According to r2SCAN, a neutral As-on-Ga antisite defect (AsGa) in InGa2AlAs4 (space group C2/m, monoclinic) (32-atom cell) has an average outward relaxation of the first-neighbor shell around the defect of 0.053 Å and a max. displacement of host atoms of 0.264 Å.

According to r2SCAN, a neutral vacant Mn site (VMn) in MnPt7 (space group I4/mmm, tetragonal) (32-atom cell) has an average outward relaxation of the first-neighbor shell around the defect of -0.028 Å and a max. displacement of host atoms of 0.029 Å.

According to r2SCAN, a neutral vacant As site (VAs) (site 1 of 2) in In2Al2PAs3 (space group Amm2, orthorhombic) (32-atom cell) has an average outward relaxation of the first-neighbor shell around the defect of -0.126 Å and a max. displacement of host atoms of 0.535 Å.

At the r2SCAN level, a neutral Si vacancy (site 2 of 7) in Sn4Ge5Si7 (space group P3m1) (48-atom cell) shows an average outward relaxation of the first-neighbor shell around the defect of -0.575 Å and a max. displacement of host atoms of 1.791 Å.

According to r2SCAN, a neutral Zn-on-Sr antisite defect (ZnSr) in SrY3Zn4 (space group P4/mmm, tetragonal) (32-atom cell) has an average outward relaxation of the first-neighbor shell around the defect of -0.159 Å and a max. displacement of host atoms of 0.178 Å.

At the r2SCAN level, a neutral vacant Ag site (VAg) in AuAgS4 (space group P2/c, monoclinic) (24-atom cell) shows an average outward relaxation of the first-neighbor shell around the defect of -0.066 Å and a max. displacement of host atoms of 0.157 Å.

According to r2SCAN, a neutral vacant Ge site (VGe) in Hf3Ge (space group P1, triclinic) (32-atom cell) has an average outward relaxation of the first-neighbor shell around the defect of -0.016 Å and a max. displacement of host atoms of 0.122 Å.

At the r2SCAN level, a neutral vacant La site (VLa) (site 2 of 2) in La3Rh9B2Ge (space group P-3m1, trigonal) (30-atom cell) shows an average outward relaxation of the first-neighbor shell around the defect of -0.021 Å and a max. displacement of host atoms of 0.119 Å.

According to PBEsol, a neutral C vacancy (site 4 of 8) in ZrSiC2 (space group P3m1) (48-atom cell) has an average outward relaxation of the first-neighbor shell around the defect of -0.125 Å and a max. displacement of host atoms of 0.137 Å.

At the r2SCAN level, a neutral vacant Sb site (VSb) in CsKAgSb (space group P2_1/m, monoclinic) (32-atom cell) shows an average outward relaxation of the first-neighbor shell around the defect of -0.136 Å and a max. displacement of host atoms of 0.288 Å.

According to r2SCAN, a neutral Ga vacancy (site 4 of 5) in Ga5AlAs3Sb3 (space group Cm) (36-atom cell) has an average outward relaxation of the first-neighbor shell around the defect of -0.171 Å and a max. displacement of host atoms of 0.328 Å.

At the r2SCAN level, a neutral vacant In site (VIn) (next to 3 As and 1 Sb) in In4Al3As4Sb3 (space group Cm, monoclinic) (42-atom cell) shows an average outward relaxation of the first-neighbor shell around the defect of -0.679 Å and a max. displacement of host atoms of 2.466 Å.

According to r2SCAN, a neutral Fe-on-Cr antisite defect (FeCr) in Mn2Cr3FeO8 (space group R-3m, rhombohedral) (28-atom cell) has an average outward relaxation of the first-neighbor shell around the defect of 0.033 Å and a max. displacement of host atoms of 0.035 Å.

At the r2SCAN level, a neutral P-on-Ga antisite defect (PGa) (4-fold site) in Ga2Al4N3P3 (space group Cm, monoclinic) (24-atom cell) (remark: doubtful: the result may have an error that comes from the set-up or the analysis) shows an average outward relaxation of the first-neighbor shell around the defect of 0.304 Å.

At the r2SCAN level, a neutral Y-on-Mg antisite (next to 4 Mg and 4 Y) in Mg2YAu (space group F-43m) (32-atom cell) shows an average outward relaxation of the first-neighbor shell around the defect of 0.092 Å and a max. displacement of host atoms of 0.112 Å.

At the r²SCAN+D3(BJ) level, a neutral Sn-on-S antisite defect (SnS) (site 2 of 6) in HfSnS3Te (space group Cm, monoclinic) (24-atom cell) shows an average outward relaxation of the first-neighbor shell around the defect of 0.086 Å and a max. displacement of host atoms of 0.783 Å.

According to r2SCAN, a neutral vacant Ni site (VNi) in Zr4NiGa (space group I422, tetragonal) (24-atom cell) has an average outward relaxation of the first-neighbor shell around the defect of 0.031 Å and a max. displacement of host atoms of 0.042 Å.

According to r2SCAN, a neutral vacant Pt site (VPt) (site 1 of 4) in YZr2Pt9 (space group P4/mmm, tetragonal) (24-atom cell) has an average outward relaxation of the first-neighbor shell around the defect of 0.002 Å and a max. displacement of host atoms of 0.031 Å.

At the r2SCAN level, a neutral Nb-on-Al antisite defect (NbAl) (site 1 of 3) in Nb2MoAl3N6 (space group P3m1, trigonal) (48-atom cell) shows an average outward relaxation of the first-neighbor shell around the defect of 0.095 Å and a max. displacement of host atoms of 0.158 Å.

According to r2SCAN, a neutral Ge vacancy (site 4 of 5) in Sn4SiGe5 (space group Cm) (30-atom cell) has an average outward relaxation of the first-neighbor shell around the defect of -0.495 Å and a max. displacement of host atoms of 1.808 Å.

At the r2SCAN level, a neutral Pt vacancy in BaPtZn3 (space group I4mm) (25-atom cell) shows an average outward relaxation of the first-neighbor shell around the defect of 0.451 Å and a max. displacement of host atoms of 0.488 Å.

According to r2SCAN, a neutral vacant Pd site (VPd) (8-fold site) in Pd7InSb2 (space group I4/mmm, tetragonal) (30-atom cell) has an average outward relaxation of the first-neighbor shell around the defect of -0.026 Å and a max. displacement of host atoms of 0.051 Å.

At the r2SCAN level, a neutral Ni-on-Pt antisite defect (NiPt) in PtPdNi2Si2 (space group P4mm, tetragonal) (24-atom cell) shows an average outward relaxation of the first-neighbor shell around the defect of -0.024 Å and a max. displacement of host atoms of 0.068 Å.

According to r2SCAN, a neutral Si vacancy in Sr2RuCoSi2 (space group P-4m2) (24-atom cell) has an average outward relaxation of the first-neighbor shell around the defect of -0.046 Å and a max. displacement of host atoms of 0.170 Å.